Computed values

Formula; Symmetry; System; Functional; Remark; Result; observed
Mg2Zn2SiGeO8; Cm; -; MACE-MPA-0 (machine-learned potential); -; "Γ-point frequency of the computational cell's topmost phonon branch 878.6 1/cm; MgZnGeO4–MgZnSiO4 mixing energy (C2/m endmembers as reference) -1.589 meV per atom"; -
body-centered cubic niobium; -; tantalum on a lattice site, 1 in 32; DFT-PBE; -; substitutional energy -0.02 eV; -
Rb4HCl3; P4/mmm, tetragonal; (110) surface plane, 9.7 Å film; DFT-PBEsol; -; "slab thickness d between the centres of the outermost atoms 6.546 Å; shortest interatomic distance 2.911 Å"; -
CoZnO3; R-3; -; DFT-PBE; -; highest spin magnetic moment among all atomic sites 0.692 μ_B; -
SrPbTiSnO6; F-43m, cubic; -; MACE-MPA-0 (machine-learned potential); -; enthalpy of formation -2.41 eV atom⁻¹; -
GeC; P63/mmc; sheet, 5 layers; LDA+SOC; -; EA 4.64 eV; -
ordered GaSb0.25As0.75; P-43m, cubic; -; DFT (LDA); doubtful: the gap is so narrow that the bands may be crossed or inverted; calculated E_g 0.02 eV; GaSb0.25As0.75 (alloy, F-43m): band gap = 1.08 eV (film, 300 K, photoemission)
WMo3S5Se3; Cm, monoclinic; substitutional antimony impurity at the molybdenum site (site 1 of 3), 1 in 6; DFT-PBE; -; "net spin magnetic moment per cell 0.999 μ_B; highest spin magnetic moment among all atomic sites 0.303 μ_B"; -
lanthanum manganese silicide LaMnSi; P4/nmm, tetragonal; (100) surface plane, 8.0 Å film; AM05; -; calculated E_g 0.00 eV; -
rhombohedral lanthanum gallate; R-3c, rhombohedral; (11-20) surface plane, 11.2 Å film; PET-OMat-S (machine-learned potential); -; γ_surf 0.86 J m-2; -
NaLaZn2Cd2P4; Pm; -; PET-MAD-S 1.6 (machine-learned potential); -; "Voigt–Reuss–Hill shear modulus 28.33 GPa; Young's modulus E in the Hill approximation 73.20 GPa; Γ-point frequency of the computational cell's topmost phonon branch 333.0 1/cm; NaLaCd4P4–NaLaZn4P4 mixing energy (P2/m endmembers as reference) 36.93 meV per atom"; -
HfZrSe4; P-3m1; neutral Se vacancy (site 1 of 4), 36-atom cell, from the pure elements; DFT-r2SCAN; doubtful: it includes the strain energy of another functional's geometry; formation energy 3.35 eV; -
ordered InSe0.75S0.25; P3m1, trigonal; substitutional chlorine impurity at the sulfur site, 1 in 4; PET-OMat-S+D3(BJ) (machine-learned potential); -; substitutional energy -0.01 eV; -
Sc3Ga2Al3N8; Pm; -; WC; -; m_e* 0.30 m_0; -
Fe7Ni; Im-3m; Cu substituting for Ni, 1 in 4; DFT-PBE; -; "lattice parameter a 5.701 Å; mean dopant-site bond length (CN = 8) 2.477 Å; ΔV_atom/V_atom -0.111 %"; -
InGaAl4N6; Cm; -; PET-OMat-S (machine-learned potential); -; V/N 11.6 A^3/atom; -
wurtzite SiGe; P63mc; -; DFT-PBEsol; -; enthalpy of formation 0.04 eV atom⁻¹; -
Li2MnCoAs2; P-4m2; (001) surface, 18.7 Å film; DFT-PBE; doubtful; electron work function 2.94 eV; -
yttrium lutetium oxide YLuO3; R3c, rhombohedral; -; MACE-MPA-0 (machine-learned potential); -; enthalpy of formation -3.75 eV atom⁻¹; -
Mg-W compound MgW; -; film, in (100) orientation,, about 12 Å thick, with In for the outermost Mg; DFT-PBE; -; DOS within ~0.2 eV of E_F 0.687 states/eV per atom; -
rubidium potassium aluminum fluoride RbKAl2F8; Cmmm, orthorhombic; -; MS2; doubtful: it includes the strain energy of another functional's geometry; KAlF4–RbAlF4 mixing energy (P4/mbm endmembers as reference) 1.646 meV per atom; -
Mn-Cr-Ga compound MnCrGa2; Fm-3m, cubic; -; DFT (LDA); -; "lattice parameter a 5.837 Å; mass per unit volume 8.227 g cm⁻³; average nearest-neighbor distance ⟨d_NN⟩ 2.528 Å; shortest interatomic distance 2.528 Å"; -
TaW2Mo2; C2/m; (100) surface, 12.9 Å film; DFT-PBEsol; -; DOS within ~0.2 eV of E_F 0.690 states/eV per atom; -
NiAs-type nickel(II) sulfide; -; (10-10) surface plane, 9.0 Å film; DFT-PBE; -; DOS within ~0.2 eV of E_F 0.748 states/eV per atom; -
hafnium tin oxide HfSnO4; I4_1md, tetragonal; (110) surface plane, 4.8 Å film; DFT-r2SCAN; -; EA 5.15 eV; -
sodium lithium chromium oxide Na3LiCr2O8; Amm2, orthorhombic; -; PBE+U; doubtful: it includes the strain energy of another functional's geometry; Na2CrO4–Li2CrO4 mixing energy (Cmcm endmembers as reference) 10.43 meV per atom; -
Pt-Al compound PtAl; -; film, in (001) orientation,, about 10 Å thick; WC; -; DOS within ~0.2 eV of E_F 0.297 states/eV per atom; -
Hf3S5Se; -; two-dimensional (2D) nanosheet; DFT-HSE06; -; calculated E_g 1.87 eV; -
SrHf5; P2/m; -; DFT-r2SCAN; -; shortest interatomic distance 2.960 Å; -
ordered Zr0.5Ti0.5N; R-3m, rhombohedral; (10-10) surface plane, 5.4 Å film; PET-OMat-S (machine-learned potential); -; γ_surf 2.44 J m-2; -
Rh-Ir compound Rh3Ir; Pmm2, orthorhombic; -; DFT-r2SCAN; -; DOS within ~0.4 eV of E_F 1.540 states/eV per atom; -
Nb-W compound Nb2W3; Fmmm, orthorhombic; (010) surface plane, 4.5 Å film; DFT-PBE; -; electron work function 4.53 eV; -